{"formula": "monoclinic silver antimony sulfide", "sg": "C2/c", "case": "hole transport", "xc": "r2SCAN + spin-orbit coupling", "Seebeck coefficient S at T = 600 K and doping concentration 1e+18 cm⁻³ [μV/K]": 742, "Seebeck coefficient S at T = 600 K and doping concentration 1e+19 cm⁻³ [μV/K]": 543, "Seebeck coefficient S at T = 600 K and doping concentration 1e+20 cm⁻³ [μV/K]": 347, "Seebeck coefficient S at T = 600 K and doping concentration 1e+21 cm⁻³ [μV/K]": 160}